First-principles data

At the r2SCAN+D3(BJ)-ATM level, the (101) surface of TiRu5Si4 (P4/mmm) (11.5 Å film) (remark: doubtful: it includes the strain energy of another functional's geometry) shows a surface energy per unit area of 2.95 J m⁻².
According to EAM (force field), the (001) surface of Ti5Co6Ni (Immm) (11.8 Å film) has a surface energy per unit area of 1.74 J m⁻².